DFT results

MACE-MPA-0+D3(BJ) (machine-learned potential) run on ordered Sn₀.₁₂₅Si₀.₈₇₅C (Cm, #8) finished: shear modulus (Hill average) = 142.9 GPa, Young's modulus (Hill average) = 349.6 GPa, Poisson's ratio (Hill average) = 0.223, Vickers hardness (empirical estimate) = 21.57 GPa, longitudinal speed of sound in a polycrystal = 10.15 km/s, transverse speed of sound in a polycrystal = 6.055 km/s
MACE-MPA-0 (machine-learned potential) run on scandium orthoaluminate (R3c, #161) finished: shear modulus (Hill average) = 102.8 GPa, Young's modulus (Hill average) = 259.0 GPa, elastic constant C11 = 367.7 GPa, elastic constant C12 = 159.9 GPa, elastic constant C13 = 91.52 GPa, elastic constant C33 = 249.0 GPa [experiment: ScAlO3 (perovskite, Pnma): shear modulus = 140 GPa (isotropic aggregate value)]
PET-OMat-S (machine-learned potential) run on Ti₂ZrN₃ (C2/c, #15) finished: shear modulus (Hill average) = 131.1 GPa, Young's modulus (Hill average) = 333.9 GPa, highest zone-centre vibration of the computed cell = 614.8 cm⁻¹, energy relative to the Immm order = 1.621 meV/atom, Poisson's ratio (Hill average) = 0.273, longitudinal speed of sound in a polycrystal = 8.359 km/s
MACE-MPA-0 (machine-learned potential) run on GeSn8C (Imm2) finished: shear modulus (Hill average) = 15.60 GPa, Young's modulus (Hill average) = 42.61 GPa
PET-OMat-S (machine-learned potential) run on Co₄MoAl (F4̄3m, #216) finished: shear modulus (Hill average) = 84.79 GPa, Young's modulus (Hill average) = 223.9 GPa, elastic constant C11 = 292.4 GPa, elastic constant C12 = 164.8 GPa, elastic constant C44 = 102.6 GPa, Poisson's ratio (Hill average) = 0.320
PET-OMAD-S (machine-learned potential) run on Ga₆PN₅ (P31m, #157) finished: shear modulus (Hill average) = 89.61 GPa, Young's modulus (Hill average) = 225.5 GPa, elastic constant C11 = 288.3 GPa, elastic constant C12 = 103.9 GPa, elastic constant C13 = 72.35 GPa, elastic constant C33 = 325.6 GPa
PET-MAD-S 1.6 (machine-learned potential) run on SnAgSc₂N₄ (P6̄m2, #187) finished: shear modulus (Hill average) = 44.86 GPa, Young's modulus (Hill average) = 122.6 GPa, elastic constant C11 = 196.6 GPa, elastic constant C12 = 148.3 GPa, elastic constant C13 = 112.4 GPa, elastic constant C33 = 233.5 GPa
rev-vdW-DF2 run on boron monophosphide (P6₃/mmc, #194) (remark: doubtful) finished: shear modulus (Hill average) = 50.20 GPa, Young's modulus (Hill average) = 122.5 GPa, elastic constant C11 = 410.2 GPa, elastic constant C12 = 110.3 GPa, elastic constant C13 = -0.95 GPa, elastic constant C33 = 30.30 GPa [experiment: BP (F-43m): shear modulus = 136 GPa, Young's modulus = 324 GPa]
MACE-MPA-0 (machine-learned potential) run on Si2SnGe (P-4m2) finished: shear modulus (Hill average) = 29.95 GPa, Young's modulus (Hill average) = 78.66 GPa, elastic constant C11 = 112.8 GPa, elastic constant C12 = 40.37 GPa, elastic constant C13 = 55.94 GPa, elastic constant C33 = 101.6 GPa
MACE-MPA-0+D3(BJ) (machine-learned potential) run on Lu2GaScO6 (P-6m2) finished: shear modulus (Hill average) = 74.96 GPa, Young's modulus (Hill average) = 195.4 GPa, elastic constant C11 = 260.8 GPa, elastic constant C12 = 134.5 GPa, elastic constant C13 = 120.3 GPa, elastic constant C33 = 227.3 GPa
GFN1-xTB (tight binding) run on ordered Sn₀.₈Si₀.₂ (R3̄m, #166) finished: shear modulus (Hill average) = 7.00 GPa, Young's modulus (Hill average) = 20.20 GPa, elastic constant C11 = 69.73 GPa, elastic constant C12 = 64.10 GPa, elastic constant C13 = 43.01 GPa, elastic constant C33 = 85.32 GPa
PET-OMat-S (machine-learned potential) run on B1 yttrium monoarsenide finished: shear modulus (Hill average) = 48.58 GPa, Young's modulus (Hill average) = 119.5 GPa, elastic constant C11 = 173.8 GPa, elastic constant C12 = 23.83 GPa, elastic constant C44 = 36.08 GPa
PET-MAD-S 1.6 (machine-learned potential) run on InGaAsSb (Pmm2, #25) finished: shear modulus (Hill average) = 28.02 GPa, Young's modulus (Hill average) = 71.09 GPa
GGA-PBEsol run on ordered Si₀.₅Ge₀.₅ (P3̄m1, #164) finished: shear modulus (Hill average) = 52.16 GPa, Young's modulus (Hill average) = 129.0 GPa, elastic constant C11 = 158.6 GPa, elastic constant C12 = 52.25 GPa, elastic constant C13 = 32.06 GPa, elastic constant C33 = 185.5 GPa
PET-OMAD-S+D3(BJ) (machine-learned potential) run on Al2PAs (P-4m2) finished: shear modulus (Hill average) = 38.18 GPa, Young's modulus (Hill average) = 98.75 GPa, elastic constant C11 = 140.1 GPa, elastic constant C12 = 36.70 GPa, elastic constant C13 = 62.88 GPa, elastic constant C33 = 111.5 GPa
EAM (force field) run on AuPt (R3̄m, #166) finished: shear modulus (Hill average) = 45.51 GPa, Young's modulus (Hill average) = 125.7 GPa, energy relative to the P-6m2 structure = -16.32 meV/atom, Poisson's ratio (Hill average) = 0.381, longitudinal speed of sound in a polycrystal = 3.522 km/s, transverse speed of sound in a polycrystal = 1.546 km/s
PET-OMat-S (machine-learned potential) run on VTi₃O₈ (P4̄m2, #115) finished: shear modulus (Hill average) = 28.25 GPa, Young's modulus (Hill average) = 80.39 GPa, elastic constant C11 = 233.6 GPa, elastic constant C12 = 222.9 GPa, elastic constant C13 = 131.4 GPa, elastic constant C33 = 187.4 GPa
GGA-PBEsol run on InB₂P₂As (I4̄m2, #119) finished: shear modulus (Hill average) = 71.91 GPa, Young's modulus (Hill average) = 177.9 GPa, elastic constant C11 = 209.1 GPa, elastic constant C12 = 47.38 GPa, elastic constant C13 = 70.05 GPa, elastic constant C33 = 224.0 GPa
PET-OMAD-S (machine-learned potential) run on Al₃Ga₃N₅As (Cm, #8) finished: shear modulus (Hill average) = 79.43 GPa, Young's modulus (Hill average) = 202.3 GPa
MACE-MPA-0+D3(BJ) (machine-learned potential) run on MoW₃Se₄Te₄ (Cm, #8) finished: shear modulus (Hill average) = 31.21 GPa, Young's modulus (Hill average) = 79.09 GPa, Poisson's ratio (Hill average) = 0.267
MACE-MPA-0 (machine-learned potential) run on Ti₂HF (P4̄m2, #115) (remark: doubtful: it relaxed to a cell whose proportions differ from the given one's by over 8%) finished: shear modulus (Hill average) = 36.55 GPa, Young's modulus (Hill average) = 100.3 GPa, elastic constant C11 = 178.5 GPa, elastic constant C12 = 65.94 GPa, elastic constant C13 = 142.4 GPa, elastic constant C33 = 239.2 GPa
SevenNet-l3i5 (machine-learned potential) run on SnCSi₆ (P4̄2m, #111) finished: shear modulus (Hill average) = 36.09 GPa, Young's modulus (Hill average) = 95.74 GPa, elastic constant C11 = 130.1 GPa, elastic constant C12 = 74.78 GPa, elastic constant C13 = 74.67 GPa, elastic constant C33 = 119.2 GPa
MACE-MPA-0 (machine-learned potential) run on SnIn₂CdO₆ (P6̄m2, #187) finished: shear modulus (Hill average) = 16.80 GPa, Young's modulus (Hill average) = 47.52 GPa, elastic constant C11 = 184.2 GPa, elastic constant C12 = 175.0 GPa, elastic constant C13 = 60.33 GPa, elastic constant C33 = 70.71 GPa
vdW-DF-cx run on CdHgSSe (P3m1) finished: shear modulus (Hill average) = 12.42 GPa, Young's modulus (Hill average) = 34.96 GPa, elastic constant C11 = 84.75 GPa, elastic constant C12 = 59.37 GPa, elastic constant C13 = 48.61 GPa, elastic constant C33 = 86.94 GPa
LDA run on GaCu₂ScO₄ (P3̄m1, #164) finished: shear modulus (Hill average) = 54.19 GPa, Young's modulus (Hill average) = 146.4 GPa, elastic constant C11 = 230.1 GPa, elastic constant C12 = 82.82 GPa, elastic constant C13 = 116.5 GPa
MACE-MPA-0 (machine-learned potential) run on L12 Zn₃Nb finished: shear modulus (Hill average) = 88.21 GPa, Young's modulus (Hill average) = 225.3 GPa, elastic constant C11 = 245.8 GPa, elastic constant C12 = 129.6 GPa, elastic constant C44 = 116.7 GPa, Poisson's ratio (Hill average) = 0.277
PET-MAD-S 1.6 (machine-learned potential) run on PbMgPAs (R3m, #160) finished: shear modulus (Hill average) = 19.36 GPa, Young's modulus (Hill average) = 51.11 GPa, elastic constant C11 = 78.73 GPa, elastic constant C12 = 41.48 GPa, elastic constant C13 = 25.36 GPa, elastic constant C33 = 84.44 GPa
MACE-MPA-0 (machine-learned potential) run on AlCuAg₂ (P4/mmm, #123) finished: shear modulus (Hill average) = 33.67 GPa, Young's modulus (Hill average) = 90.88 GPa, elastic constant C11 = 131.1 GPa, elastic constant C12 = 88.01 GPa, elastic constant C13 = 88.83 GPa, elastic constant C33 = 114.1 GPa
PET-OMAD-S (machine-learned potential) run on AlZnLuC₂ (P4̄m2, #115) finished: shear modulus (Hill average) = 71.77 GPa, Young's modulus (Hill average) = 182.7 GPa, elastic constant C11 = 274.0 GPa, elastic constant C12 = 75.98 GPa, elastic constant C13 = 42.89 GPa, elastic constant C33 = 336.5 GPa
PET-OMAD-S (machine-learned potential) run on hafnium metal (Fm3̄m, #225) finished: shear modulus (Hill average) = 29.95 GPa, Young's modulus (Hill average) = 82.36 GPa, elastic constant C11 = 124.7 GPa, elastic constant C12 = 102.7 GPa, elastic constant C44 = 56.91 GPa [experiment: Hf (hcp, P63/mmc): shear modulus = 56 GPa (polycrystal, 298 K), Young's modulus = 138 GPa]
PET-OMat-S (machine-learned potential) run on ZnPbSSe (P4/mmm, #123) finished: shear modulus (Hill average) = 25.97 GPa, Young's modulus (Hill average) = 66.93 GPa, elastic constant C11 = 78.27 GPa, elastic constant C12 = 47.17 GPa, elastic constant C13 = 25.94 GPa, elastic constant C33 = 122.4 GPa
PET-MAD-S 1.6 (machine-learned potential) run on Zr6AlSiC4 (P-6m2) finished: shear modulus (Hill average) = 100.0 GPa, Young's modulus (Hill average) = 245.5 GPa, elastic constant C11 = 290.3 GPa, elastic constant C12 = 89.20 GPa, elastic constant C13 = 89.00 GPa, elastic constant C33 = 237.8 GPa